First-principles data

## a-In–Ga–Zn–O with cation ratio In:Ga:Zn = 1:1:2, O atom (neighbours Ga at 1.79 Å (which has 4 O), Zn at 1.97 Å (4 O), In at 2.06 Å (5 O); 2.7 Å from the defect) at an O vacancy (charge +2; the missing O was bonded to 2 Ga and 1 Zn; nearest metals Zn at 2.6 Å, Ga at 2.9 Å, Ga at 3.0 Å, Zn at 3.1 Å and Zn at 3.2 Å)
r2SCAN with a full core hole results
remark: such values missed their lab check; a learned potential made the glass; includes a lasting rearrangement of the glass
shift of the onset of the O K-edge absorption (relative to the same atom without the defect): -0.04 eV
shift of the centroid of the O K-edge absorption (relative to the same atom without the defect): -0.11 eV

## amorphous In-Zn-O with In:Zn = 1:3, O atom (of a hydroxyl; neighbours In at 2.10 Å (which has 6 O), In at 2.20 Å (5 O), In at 2.32 Å (6 O); H at 0.973 Å; 0.97 Å from the defect) at interstitial H (charge +1; as a hydroxyl; nearest metals Zn at 2.3 Å, In at 2.5 Å, In at 2.5 Å, In at 2.7 Å and In at 2.8 Å)
r2SCAN with a full core hole results
remark: such values missed their lab check; a learned potential made the glass
shift of the onset of the O K-edge absorption (relative to the same atom without the defect): 2.20 eV
shift of the centroid of the O K-edge absorption (relative to the same atom without the defect): 0.94 eV

## amorphous In-Ga-O with In:Ga = 2:1, O atom (of a hydroxyl; neighbours In at 2.12 Å (which has 6 O), In at 2.17 Å (6 O), In at 2.34 Å (6 O); H at 0.998 Å; 1.0 Å from the defect) at interstitial H (charge +1; as a hydroxyl; nearest metals In at 2.4 Å, In at 2.4 Å, In at 2.7 Å, Ga at 2.7 Å and Ga at 2.9 Å)
LAK with a full core hole on r2SCAN geometries results
remark: such values missed their lab check; a learned potential made the glass
shift of the onset of the O K-edge absorption (relative to the same atom without the defect): 2.21 eV
shift of the centroid of the O K-edge absorption (relative to the same atom without the defect): 1.14 eV

## a-In–Ga–Zn–O with cation ratio In:Ga:Zn = 1:3:6, O atom (neighbours Ga at 1.94 Å (which has 4 O), Zn at 2.00 Å (5 O), Zn at 2.03 Å (4 O), In at 2.17 Å (5 O); 2.52 Å from the defect) at an O vacancy (charge +2; the missing O was bonded to 1 In, 1 Ga and 2 Zn; nearest metals Ga at 2.2 Å, Zn at 2.2 Å, Zn at 2.3 Å, In at 2.5 Å and Zn at 2.9 Å)
r2SCAN with a full core hole results
remark: such values missed their lab check; a learned potential made the glass
shift of the onset of the O K-edge absorption (relative to the same atom without the defect): 0.04 eV
shift of the centroid of the O K-edge absorption (relative to the same atom without the defect): -0.16 eV

## a-In–Ga–Zn–O with cation ratio In:Ga:Zn = 1:4:1, O atom (neighbours Ga at 1.88 Å (which has 3 O), Zn at 1.92 Å (4 O), In at 2.09 Å (5 O); 2.92 Å from the defect) at an O vacancy (charge 0; the missing O was bonded to 3 Ga and 1 Zn; nearest metals Ga at 1.4 Å, Ga at 1.8 Å, Ga at 2.4 Å, Zn at 2.5 Å and Ga at 3.7 Å)
LAK with a full core hole on r2SCAN geometries results
remark: such values missed their lab check; a learned potential made the glass
shift of the onset of the O K-edge absorption (relative to the same atom without the defect): -0.34 eV
shift of the centroid of the O K-edge absorption (relative to the same atom without the defect): 0.13 eV

## amorphous In-Zn-O with In:Zn = 2:1, O atom (neighbours Zn at 2.06 Å (which has 4 O), In at 2.12 Å (5 O), In at 2.16 Å (5 O), In at 2.52 Å (6 O); 1.9 Å from the defect) at an O vacancy (charge +2; the missing O was bonded to 3 In; nearest metals In at 1.9 Å, In at 2.2 Å, In at 2.5 Å, In at 3.0 Å and In at 3.2 Å)
r2SCAN with a full core hole results
remark: such values missed their lab check; a learned potential made the glass
shift of the onset of the O K-edge absorption (relative to the same atom without the defect): -0.37 eV
shift of the centroid of the O K-edge absorption (relative to the same atom without the defect): 0.01 eV

## a-In–Ga–Zn–O with cation ratio In:Ga:Zn = 2:3:1, O atom (neighbours Ga at 1.89 Å (which has 5 O), In at 2.12 Å (5 O), In at 2.34 Å (6 O), In at 2.42 Å (4 O); 2.52 Å from the defect) at an O vacancy (charge 0; the missing O was bonded to 2 In, 1 Ga and 1 Zn; nearest metals In at 1.9 Å, Ga at 2.2 Å, Zn at 2.4 Å, In at 2.8 Å and Ga at 3.5 Å)
LAK with a full core hole on r2SCAN geometries results
remark: such values missed their lab check; a learned potential made the glass
shift of the onset of the O K-edge absorption (relative to the same atom without the defect): -0.15 eV
shift of the centroid of the O K-edge absorption (relative to the same atom without the defect): -0.44 eV

## amorphous Ga-Zn-O with Ga:Zn = 2:1, O atom (of a hydroxyl; neighbours Ga at 1.89 Å (which has 4 O), Ga at 1.89 Å (4 O); H at 1.048 Å; 1.05 Å from the defect) at interstitial H (charge +1; as a hydroxyl; nearest metals Ga at 2.2 Å, Ga at 2.3 Å, Ga at 2.6 Å, Ga at 2.8 Å and Ga at 3.4 Å)
LAK with a full core hole on r2SCAN geometries results
remark: such values missed their lab check; a learned potential made the glass
shift of the onset of the O K-edge absorption (relative to the same atom without the defect): 1.36 eV
shift of the centroid of the O K-edge absorption (relative to the same atom without the defect): 1.05 eV

## amorphous In-Zn-O with In:Zn = 1:1, O atom (neighbours Zn at 1.93 Å (which has 3 O), In at 2.19 Å (6 O), In at 2.20 Å (6 O), In at 2.32 Å (5 O); 2.56 Å from the defect) at an O vacancy (charge +2; the missing O was bonded to 2 In and 2 Zn; nearest metals Zn at 2.4 Å, In at 2.5 Å, Zn at 2.7 Å, In at 2.8 Å and Zn at 2.9 Å)
r2SCAN with half a core hole results
remark: such values missed their lab check; a learned potential made the glass
shift of the onset of the O K-edge absorption (relative to the same atom without the defect): -0.08 eV
shift of the centroid of the O K-edge absorption (relative to the same atom without the defect): -0.02 eV

## a-In–Ga–Zn–O with cation ratio In:Ga:Zn = 3:2:1, O atom (of a hydroxyl; neighbours Ga at 1.87 Å (which has 4 O), In at 2.18 Å (6 O); H at 1.028 Å; 1.03 Å from the defect) at interstitial H (charge +1; as a hydroxyl; nearest metals Ga at 2.3 Å, Zn at 2.5 Å, Ga at 2.7 Å, In at 2.7 Å and Ga at 3.0 Å)
r2SCAN with half a core hole results
remark: such values missed their lab check; a learned potential made the glass
shift of the onset of the O K-edge absorption (relative to the same atom without the defect): 1.54 eV
shift of the centroid of the O K-edge absorption (relative to the same atom without the defect): 1.64 eV

## a-In–Ga–Zn–O with cation ratio In:Ga:Zn = 10:1:1, O atom (neighbours Zn at 2.05 Å (which has 4 O), In at 2.21 Å (5 O), In at 2.22 Å (5 O), In at 2.27 Å (5 O); 1.64 Å from the defect) at an O vacancy (charge +2; the missing O was bonded to 2 In and 1 Zn; nearest metals Zn at 1.9 Å, In at 2.2 Å, In at 2.3 Å, In at 3.2 Å and In at 3.5 Å)
r2SCAN with half a core hole results
remark: such values missed their lab check; a learned potential made the glass
shift of the onset of the O K-edge absorption (relative to the same atom without the defect): 0.04 eV
shift of the centroid of the O K-edge absorption (relative to the same atom without the defect): -0.06 eV

## amorphous Ga-Zn-O with Ga:Zn = 1:2, O atom (neighbours Ga at 1.77 Å (which has 3 O), Zn at 1.98 Å (4 O), Zn at 2.04 Å (4 O); 3.35 Å from the defect) at an O vacancy (charge +2; the missing O was bonded to 1 Ga and 2 Zn; nearest metals Zn at 1.7 Å, Ga at 2.6 Å, Zn at 3.1 Å, Zn at 3.2 Å and Ga at 3.3 Å)
r2SCAN with half a core hole results
remark: such values missed their lab check; a learned potential made the glass
shift of the onset of the O K-edge absorption (relative to the same atom without the defect): -1.10 eV
shift of the centroid of the O K-edge absorption (relative to the same atom without the defect): -0.46 eV